[ωB97M-V//ωB97X-D3(BJ)] the gas-phase dissociation CuFCl⁺ → CuCl + F⁺ (remark: not checked against measurements; a ground state's spin is unsure): dissociation energy at 0 K = 9.10 eV
[optB88-vdW//r2SCAN+rVV10] amorphous WO₃ with 4.1 OH/nm² (model of the native oxide on W), reaction O-H* + Hf(NMe2)4 → O-Hf(NMe2)3* + HNMe2 (Hf(NMe2)4 = tetrakis(dimethylamido)hafnium) at a full inhibitor layer of acetic acid (bound by AcOH + OH* → C2H3O2* + H2O; 3.4 per nm²), less one molecule per cell,, 1.46 nm² of surface per supercell (remark: not checked against measurements; from a constrained structure, not a true saddle; may be too low, as electrons probably enter the slab's coarsely sampled conduction band; one patch of a glass that a learned potential made; the constraint may raise the top): transition-state energy (relative to the separated reactants) = -0.97 eV, activation barrier (from the adsorbed state) = 0.73 eV, shift of the transition-state energy by the inhibitor (inhibited less uninhibited surface, each at its best site) = 0.49 eV